Calculated properties

compound  space group  system  functional  remark  surface energy [J/m2]
Cu1 Sc2 Se4  Fd3̄m  (310)-oriented surface  r2SCAN+rVV10  -  0.67
Bi2 Sr1 Zn1  I4/mmm  (100)-oriented surface  r2SCAN  -  0.48
brannerite-type zinc metavanadate  -  (201)-oriented surface  r2SCAN  -  0.51
P2 Rh2 Sr1  I4/mmm  (116)-oriented surface  r2SCAN  -  0.87
Cu3 S1 Ta1 Te3  R3m  (101̄1)-oriented surface  r2SCAN+rVV10  -  0.56
Ba5Mg4Ag4  I4/m  (100) surface  r2SCAN  perhaps lowered by a distortion  0.50
Ag8 Nd1 Zn4  I4/mmm  (101)-oriented surface  r2SCAN  -  1.07
Al3 Er5 Ge4 Ni3  Pmmn  (031)-oriented surface, no spin  r2SCAN  -  1.39
Zn2GeSe4  I-4  (110) surface  r2SCAN+rVV10  -  0.79
half-Heusler ZrPtSn  -  (110)-oriented surface  r2SCAN+rVV10  -  2.15
ScAsS  Pnma  (210) surface  r2SCAN+rVV10  -  0.82
ordered ZnSe₀.₂S₀.₈  I4̄m2  (100)-oriented surface  r2SCAN  -  0.51